DFT results

amorphous InGaZnO4 (cooled at 270 K/ps), metal with a share of the trapped electrons at an O vacancy holding one H (charge -1; with two electrons trapped on metals) / r²SCAN ΔSCF (remark: not checked against measurements; a learned potential made the glass; without the cell's charged background, about 0.2 eV higher per unit of positive charge; most sites may ionize in a larger cell; most sites include a lasting rearrangement of the glass; most sites are probably less stable than at charge +1) / mean shift in Zn 2p core-electron binding energy (ΔCEBE) across 9 sites where the atom is zinc, measured from that element's average in the defect-free film 0.05 eV / Zn 2p CLS (min. of 9 Zn sites, site BE minus average Zn BE in the defect-free film) -0.31 eV / ΔBE(Zn 2p) relative to the Zn mean in the defect-free film (max of 9 Zn sites) 0.54 eV